Calculated properties

orthorhombic Ta2Nb2Ir5 (Immm, orthorhombic)
functional: r2SCAN
cell volume per atom: 15.8 Å³/atom

tetragonal KMnCl3 (I4/mcm, tetragonal)
functional: PBEsol
calculated largest energy gap near the Fermi level: 2.273 eV
calculated gap between the highest occupied and lowest unoccupied levels: 2.273 eV

cubic AgVO3 (Im-3, cubic)
functional: HSE06
remark: doubtful: it includes the strain energy of another functional's geometry
ΔEf: -1.50 eV/atom

tetragonal Sr2ZnGa3Al4 (P-4m2, tetragonal), substitutional Hg impurity at the Ga site (4-fold site), 1 in 12
functional: r2SCAN
unit cell dimension a: 4.368 Å
c-axis length: 11.07 Å
⟨dNN⟩ (dopant site, 4-fold coordination): 2.650 Å
ΔV_atom/V_atom: 0.677 %

rhombohedral BaNi4O8 (R-3m, rhombohedral), substitutional Mg impurity at the Ni site (site 2 of 2), 1 in 8
functional: GAM
mean density of states in a window of roughly ±0.4 eV centred on EF: 0.447 states/eV per atom
DOS spin polarization near EF: 25.42 %
cell spin magnetic moment: 1.9 μ_B

monoclinic Sn4S3Se4Te (Pm, monoclinic)
functional: r2SCAN+D3(BJ)
unit cell dimension a: 6.561 Å
unit-cell edge length b: 3.806 Å
c-axis length: 12.55 Å

rhombohedral CsIF6(11-20) (R-3, rhombohedral), 8.1 Å film
functional: r2SCAN
nearest-neighbor distance averaged over all atoms: 2.094 Å
slab thickness d between the centres of the outermost atoms: 6.602 Å
shortest interatomic distance: 1.900 Å

rhombohedral HfRe3S4Te4 (R3m, rhombohedral), neutral S vacancy defect (next to 1 Hf and 2 Re), 24-atom cell, from the pure elements
functional: HSE06
remark: doubtful: it includes the strain energy of another functional's geometry
formation enthalpy: 3.76 eV

monoclinic Ba2SrCaTe4 (P2/m, monoclinic)
functional: r2SCAN
calculated largest energy gap near the Fermi level: 1.932 eV
calculated gap between the highest occupied and lowest unoccupied levels: 1.932 eV

orthorhombic Sc5Ga2Si (Fmmm, orthorhombic), neutral Sc vacancy defect (11-fold site), 32-atom cell, from the pure elements
functional: PET-OMat-S (machine-learned potential)
formation enthalpy: 2.00 eV

HfZr2Rh2NiAl3 (Amm2)
functional: r2SCAN+rVV10
mean density of states in a window of roughly ±0.2 eV centred on EF: 0.478 states/eV per atom

trigonal CsGeBiBr6(11-20) (P312, trigonal), 10.9 Å film
functional: HSE06
electron affinity χ: 3.32 eV